When gold as a solute on the (111) face of Ni (nickel) (No. 225) (unreconstructed vicinal (557), A-type steps, 12.0 Å terraces, Au substituting for a step-edge Ni atom, one per 7.3 Å of step length) is calculated with DFT (PBEsol), the local magnetic moment on Au is 0.0 μ_B.